DFT results

At the r²SCAN level, palladium at an interstitial site in W (Pm$\bar{3}$n, No. 223) shows a partial charge on palladium from Bader analysis of -1.11 e, a Pd site moment, m(Pd) of 0 μB, a relaxation volume ΔV$_{rel}$ of 22.0 Å3 and a minimum Pd-W distance of 2.33 Å.
At the r²SCAN on HSE06 geometries level, technetium incorporated on the zirconium sublattice in baddeleyite (ZrO$_2$) (charge -1, spin 1, about C1 symmetry, nucleus: Zr with 7 O at 2.06 to 2.28 Å, 3.34 Å from the atom with the most spin) shows a ∫(ρ↑ − ρ↓) dV over the atom's Voronoi cell of 0.005 electrons.
According to optB88-vdW//rev-vdW-DF2, the ALD surface step TiF* + H* → Ti* + HF* on the Si/Ti-terminated Ti$_5$Si$_3$(0001) slab (remark: this method puts whole depositions too far uphill; the program warned about an electronic state) has an energy of reaction with all species adsorbed separately of 3.15 eV.
At the PBEsol on HSE06 geometries level, yttrium incorporated on the aluminum sublattice adjacent to an oxygen interstitial in sapphire (Al$_2$O$_3$) (charge +1, spin 1/2, about C1 symmetry, nucleus: Y with 10 O at 2.02 to 3.05 Å, part of the defect, 2.45 Å from the atom with the most spin) (remark: the isotropic part lacks core polarization) shows a ⁸⁹Y isotropic hyperfine coupling constant of 3.73 MHz and an Y-89 axial HFCC b (A∥ = a$_{iso}$ + 2b) of 0.24 MHz.
At the optB88-vdW//rev-vdW-DF2 level, RhH(CO)4 adsorbed on Rh(111) precovered with 7.9 O per nm² (1.01 nm² cell) (remark: the same calculation in rev-vdW-DF2 missed its lab check on clean surfaces; a ligand is bound by another atom than usual; the layer rearranges into a higher form than its reference, and a lower one may exist; an adsorbed state may be short-lived; it may split as it lands; a bond is so stretched that an adsorbate may be little more than its pieces; the search may have missed a lower arrangement of the layer; it binds differently on the clean surface) shows a ΔΔE_ads vs. clean surface (positive = weaker binding) of 2.05 eV.
According to r²SCAN + transition-state theory, an O vacancy holding two H in amorphous Ga-Zn oxide (Ga:Zn = 1:5) (mean over sites) (remark: a learned potential made the glass; not checked against measurements) has a lg(k/s⁻¹) for the lowest-barrier H jump from metal to metal at 100 °C in charge state 0 of 3.3, a lg(k/s⁻¹) for the lowest-barrier H jump from metal to metal at 250 °C in charge state 0 of 6.2 and a lg(k/s⁻¹) for the lowest-barrier H jump from metal to metal at 400 °C in charge state 0 of 7.8.
At the DD-r²SCAN level, Ca on Ga's site next to interstitial Li in β-Ga2O3 (C2/m) (in its lowest form at each charge) (remark: not checked against measurements) shows a minimum principal component of the elastic dipole tensor for q = 0 (positive = expansive) of 13.3 eV, a second-largest principal component of the elastic dipole tensor for charge state 0 (positive if the defect expands the lattice) of 23.0 eV and a largest principal value of the elastic dipole tensor in charge state 0 (positive for lattice expansion) of 27.8 eV.
According to r²SCAN+rVV10, O-covered Pd(111) at a coverage of 15.3 O atoms/nm², starting from the clean surface (0.79 nm² supercell) (remark: a rebuilt layer, which a real surface needn't reach; its electronic state is in doubt; r2SCAN+rVV10's magnetism here may be an artefact) has a number of severed backbonds in the slab cell of 24.
According to rev-vdW-DF2//r²SCAN+rVV10, the removal of one surface atom as TiF4(g) on fluorinated anatase TiO2(001), with 4.7 terminal F per nm², after replacing 2.3 O per nm² by 2 F each (1.28 nm² cell) (remark: not checked against measurements; a rebuilt layer, which a real surface needn't reach; an upper bound) has a lowest-energy removal cost among the sites examined, any ligands taken off the surface of 4.11 eV.
According to LC-ωPBE-D3(BJ)/SMD//B3LYP-D4, the aqueous Ge(OH)$_3$-OGe(OH)$_3$ + H$_3$PO$_4$ reaction (Ge–O cleavage, GeO$_2$ cluster model) (microsolvated by 4 extra waters, 1 mol/L etchant, associative route) (remark: this method missed its lab check) has a G$_{rel}$ of the product complex (25 °C, reference: infinitely separated reactants) of 16.3 kJ mol⁻¹.
According to LAK on r²SCAN geometries, an O atom (bonded to 4 In; 3.71 Å from the defect) at interstitial H (charge -1; as a hydroxyl; nearest metals Ga at 2.3 Å, In at 2.4 Å, In at 2.5 Å, In at 2.7 Å and In at 2.8 Å) in a-In-Ga-O (cation ratio In:Ga = 2:1) (remark: such values missed their lab check; a learned potential made the glass; it may ionize in a larger cell; metals trap two of the electrons, and in HSE06 such forms are almost never as stable as charge +1) has a C_Q(¹⁷O) of 1.55 MHz.
According to r²SCAN, diffusion of the Si self-interstitial along the coincidence interface of Si-terminated NiSi2(111) with Ti-terminated TiN(111) (domain-matched at 7:12 surface unit cells, 10.9° twist, TiN carrying strains of -2.8% and -2.8%) (remark: this method missed its lab check; an idealized interface; a path might leave an antisite behind; the defect's lowest form includes an antisite, and might come apart) has a minimum migration barrier over directions, relative to the bulk value of 0.62 eV and a migration barrier in the easiest direction minus the bulk's, plus the segregation energy of -2.65 eV.